Calculated properties

[r2SCAN+rVV10] PtSc2S4 (space group P21/c): mass density = 5.37 g/cc, E_compound − E_competing phases = 137 meV/atom, atomisation energy per atom = 5.43 eV/atom